Calculated properties

Q: What does r²SCAN give for trigonal TaW8Zr3 (space group P3m1)?
A: The density of states within about 0.4 eV of the Fermi level is 0.499 states/eV per atom, the shear modulus (Hill average) is 91.12 GPa, the Young's modulus (Hill average) is 241.7 GPa, the energy of mixing from TaW2 and ZrW2 in the P63/mmc structure is -8.349 meV/atom, the Poisson's ratio (Hill average) is 0.326 and the longitudinal speed of sound in a polycrystal is 4.918 km/s.

Q: What does CAM-B3LYP give for monoclinic Cd2CsKSb2 (space group C2/m)?
A: The calculated band gap is 3.50 eV.

Task: estimate the r²SCAN result for the (001) orthorhombic CdPb2S3 surface (space group Cmcm) (8.7 Å thick).
Answer: ionization energy 4.78 eV

Task: estimate the PBEsol+DMFT result for a neutral vacant B site in orthorhombic B2Co3Mn (space group Fmm2) (simulation box of 36 atoms).
Answer: largest lasting moment of a d shell in the paramagnet 2.571 μB and largest instantaneous moment of a d shell 3.001 μB

Q: What does r2SCAN+SOC give for the (100) monoclinic MoTa surface (space group C2/m) (15.9 Å thick) (remark: doubtful: it includes the strain energy of another functional's geometry)?
A: The surface energy is 3.12 J/m2.

Q: What does optPBE-vdW give for monoclinic AlNi8Zr3 (space group Cm)?
A: The density of states within about 0.4 eV of the Fermi level is 0.802 states/eV per atom.

Q: What does HSE06 give for the (001) surface of Li2AuSn2 (space group I41/amd) (14.7 Å film)?
A: The work function is 3.90 eV.

Task: estimate the HSE06 result for tetragonal CaPd5Sc4 (space group P4/mmm).
Answer: calculated band gap 0.00 eV

Task: estimate the optB88-vdW result for the (10-10) surface of Zr3Ir2PdAl3 (space group P-62m) (12.3 Å film).
Answer: density of states within about 0.2 eV of the Fermi level 0.698 states/eV per atom

Task: estimate the GGA-PBEsol result for a Hg dopant on an Ag site in trigonal Ag2F6Ir (space group P-31m) (site fraction 1/6) (remark: doubtful: it relaxed to a cell whose proportions differ from the given one's by over 8%).
Answer: density of states within about 0.4 eV of the Fermi level 0.622 states/eV per atom, spin polarisation near the Fermi level -32.18 %, net spin moment of the cell 1.997 μB and largest spin moment on one atom 0.368 μB

Q: What does HSE06 give for Hg3ZnSe4 (space group I-42m)?
A: The calculated widest gap near the Fermi level is 0.363 eV and the calculated gap between filled and empty levels is 0.363 eV.

Q: What does r2SCAN+rVV10 give for an Au dopant on a Ni site in Heusler GeLiNi2 (space group Fm-3m) (site fraction 1/16)?
A: The substitution energy is 0.75 eV.

Task: estimate the GGA-PBEsol result for an As dopant on a S site (site 2 of 2) in monoclinic S4SeSr5 (space group C2/m) (site fraction 1/12) (remark: doubtful: two programs disagree under PBEsol).
Answer: largest spin moment on one atom 0.526 μB

Q: What does r2SCAN+rVV10 give for the (001) orthorhombic HfNiSc surface (space group Pnma) (3.8 Å thick)?
A: The surface energy is 1.85 J/m2.

Task: estimate the r²SCAN result for orthorhombic Ge2NiTa2Zr4 (space group Amm2).
Answer: volume 18.5 Å³/atom

Q: What does r²SCAN give for tetragonal Cd4S2SeTe (space group I-4)?
A: The formation energy is -0.71 eV/atom.

Task: estimate the GGA-PBEsol result for the (110) monoclinic Nb2Ta3W5 surface (space group P2/m) (4.7 Å thick).
Answer: work function 4.09 eV

Q: What does HSE03 give for monoclinic titanium disilicide (TiSi2) (space group C2/c)?
A: The density of states within about 0.4 eV of the Fermi level is 0.232 states/eV per atom.

Task: estimate the optB88-vdW result for the (110) surface of NbNi2Al (space group P4/mmm) (13.7 Å film) (remark: doubtful: it includes the strain energy of another functional's geometry).
Answer: surface energy 2.12 J/m2

Task: estimate the HSE06 result for monoclinic Se4Sn5 (space group P21/c).
Answer: calculated gap between filled and empty levels 0.000 eV

Q: What does HSE06 give for the (100) tetragonal Mg4Se5Zn surface (space group I-4m2) (6.2 Å thick)?
A: The surface energy is 0.49 J/m2.

Task: estimate the HSE06 result for a Ge dopant on a Ni site in hexagonal perovskite barium nickelate (site fraction 1/6) (remark: doubtful).
Answer: substitution energy -2.50 eV

Q: What does TASK give for a thin (110)-oriented layer of Pd2SnY (approximately 7 Å thick)?
A: The density of states within about 0.2 eV of the Fermi level is 0.342 states/eV per atom.

Q: What does PBEsol+DMFT give for monoclinic FePd2Pt2 (space group Cm)?
A: The largest lasting moment of a d shell in the paramagnet is 2.911 μB and the largest instantaneous moment of a d shell is 3.043 μB.